Computed values

With HSE06+D3, we obtain for chalcopyrite ZnSnP2 (I-42d) a magnetic moment of 0.00 Bohr magnetons per atom. With r2SCAN+rVV10, we obtain for Rh2VTe2 (Pnma) a magnetic moment of 0.00 Bohr magnetons per atom. With r²SCAN, we obtain for Ba4MgAg3 (Pmm2) a magnetic moment of 0.00 Bohr magnetons per atom. With BEEF-vdW, we obtain for LaAu2In4 (Pnma) a magnetic moment of 0.00 Bohr magnetons per atom. Calculations on YSc₂N₃ (P3̄m1) with r²SCAN yield a magnetic moment of 0.00 Bohr magnetons per atom. With r²SCAN, we obtain for Ag₃O (P3̄1m) a magnetic moment of 0.00 Bohr magnetons per atom. Calculations on CsHg₂Pb₄ (Cmmm) with r2SCAN+rVV10 yield a magnetic moment of 0.00 Bohr magnetons per atom. With r2SCAN+U, we obtain for Cu₃Mo₂O₈(OH)₂ (P1̄) (remark: the magnetic order is undecided) a magnetic moment of 0.00 Bohr magnetons per atom. Calculations on AuSbO₃ (C2/m) with r²SCAN yield a magnetic moment of 0.00 Bohr magnetons per atom. Calculations on Cu7GaAl4 (C2/m) with r²SCAN yield a magnetic moment of 0.00 Bohr magnetons per atom. Calculations on Ba₅Ga₄Se₁₀ (Fmm2) with r²SCAN yield a magnetic moment of 0.00 Bohr magnetons per atom. Calculations on LaPdSn (Pnma) with r2SCAN+rVV10 yield a magnetic moment of 0.00 Bohr magnetons per atom. Calculations on VReO₄ (C2/m) with r²SCAN yield a magnetic moment of 0.00 Bohr magnetons per atom. With r²SCAN, we obtain for GdNiIn₅ (P4/mmm) a magnetic moment of 0.00 Bohr magnetons per atom. Calculations on Sc5SeS5 (C2/m) with r²SCAN yield a magnetic moment of 0.00 Bohr magnetons per atom. Calculations on Pb2Cu(BO3)2 (P21/c) with r²SCAN (remark: the magnetic order is undecided) yield a magnetic moment of 0.09 Bohr magnetons per atom. With r²SCAN, we obtain for Ca₃IrZn₂ (Pnma) a magnetic moment of 0.00 Bohr magnetons per atom. Calculations on Ba₃CdO (I4/mcm) with r2SCAN+rVV10 yield a magnetic moment of 0.00 Bohr magnetons per atom. Calculations on Mo₆AlGe (P4̄m2) with r²SCAN yield a magnetic moment of 0.00 Bohr magnetons per atom. With r2SCAN+rVV10, we obtain for PrBi (Fm3̄m) (remark: 4f moments left out) a magnetic moment of 0.00 Bohr magnetons per atom. Calculations on La₃SiCl₃ (I4₁32) with r²SCAN yield a magnetic moment of 0.00 Bohr magnetons per atom. Calculations on Na₂CrF₄ (P2₁/c) with r2SCANh (remark: the magnetic order is undecided) yield a magnetic moment of 0.57 Bohr magnetons per atom. With r²SCAN, we obtain for MgHfAu4 (C2/m) a magnetic moment of 0.00 Bohr magnetons per atom. With HSE06+D3, we obtain for BiGeTe₃ (R3̄) a magnetic moment of 0.00 Bohr magnetons per atom. With r2SCAN+U, we obtain for Gd₇Ti₈O₂₆ (P1) (remark: the magnetic order is undecided) a magnetic moment of 0.20 Bohr magnetons per atom. With r2SCAN+D4, we obtain for Ge4Se9 (Pca21) a magnetic moment of 0.00 Bohr magnetons per atom. Calculations on Bi₁₅AuGe₁₆Te₄₈ (C2) with r2SCAN+rVV10 yield a magnetic moment of 0.00 Bohr magnetons per atom. With r²SCAN, we obtain for delta′-SrSiO₃ a magnetic moment of 0.00 Bohr magnetons per atom. With r2SCAN+rVV10, we obtain for Cs₂MnBr₅ (P4/mmm) a magnetic moment of 0.00 Bohr magnetons per atom. With r²SCAN, we obtain for Laves phase Ti₂Ni₃Si a magnetic moment of 0.27 Bohr magnetons per atom. Calculations on Y3SCl3 (R-3) with r2SCAN+rVV10 (remark: the magnetic order is undecided) yield a magnetic moment of 0.00 Bohr magnetons per atom. With r2SCAN+rVV10, we obtain for Cu16Hg8AuSi7Te24S8 (P1) a magnetic moment of 0.00 Bohr magnetons per atom.